Computed values

Within r²SCAN, Ag2MgSiSe3S (Pc, monoclinic) is found to have a crystallographic density D_x of 4.59 g/cm³, an E_hull (compound itself excluded from the hull) of 24 meV atom⁻¹ and a crystal binding energy relative to isolated atoms of 3.50 eV/atom.
Within r²SCAN, Sc3PdCu8 (P3m1, trigonal) is found to have a crystallographic density D_x of 7.35 g/cm³, an E_hull (compound itself excluded from the hull) of 22 meV atom⁻¹, a crystal binding energy relative to isolated atoms of 4.24 eV/atom and a D(E_F) of 0.62 per eV per atom.
Within r²SCAN, Ca2Cu6As5 (C2/m) is found to have a crystallographic density D_x of 6.29 g/cm³, an E_hull (compound itself excluded from the hull) of 16 meV atom⁻¹, a crystal binding energy relative to isolated atoms of 3.66 eV/atom and a D(E_F) of 0.24 per eV per atom.
In2Ga3As3S3 (P31m) was studied in r²SCAN, where its crystallographic density D_x equals 4.66 g/cm³, its E_hull (compound itself excluded from the hull) equals 39 meV atom⁻¹ and its crystal binding energy relative to isolated atoms equals 3.35 eV/atom.